Computed values

- an O vacancy with added SH near the interface of amorphous SiO2 on amorphous InGaZnO4, 0.8 Å into the amorphous InGaZnO4 from interface 1: r2SCAN (remark: one site in one model; one charge is only metastable; the glass itself may hold the carrier; the passivant doesn't stay bonded at the defect; includes a wider rearrangement of the stack; an unsure charge correction; the same calculation in HSE06 missed its lab check) E(+5/+4) − E_V, with E_V of amorphous InGaZnO₄ 1.89 eV
- an O vacancy with 2 N in place of 2 O beside it near the interface of amorphous Al2O3 on amorphous InGaZnO4, 0.4 Å into the amorphous Al2O3 from interface 2: HISS (remark: one site in one model; a metastable level in HSE06; involves a charge at which two N have bonded as N2 or its anion; a nearby site is lower; a lower state of another sort isn't counted; includes a wider rearrangement of the stack; an unsure charge correction; the same calculation in HSE06 missed its lab check) E(+5/+4) − E_V, with E_V of amorphous InGaZnO₄ 2.76 eV